Computed values

v2-sregTM predicts that Re_Ga in Ga2S2Te in I4_1md (1 out of 16) (remark: doubtful) has a calculated max. energy gap near E_F of 0.821 eV. DFT (r2SCAN) predicts that neutral V_Ag (site 2 of 4) in CuAg7 in P4/mmm (32 atoms per supercell) has an average outward breathing displacement of the defect's nearest neighbours of -0.032 Å and a largest displacement of a host atom of 0.053 Å. DFT-PBEsol predicts that the (110) face of NiCoAs in F-43m (film thickness 3.8 Å) has a DOS near E_F (about ±0.2 eV) of 1.045 states/eV per atom. rVV10 predicts that a two-dimensional structure of Ni2TaTe3 in P2_1/m (1 ML) has a formation energy from the elements of -0.18 eV atom⁻¹.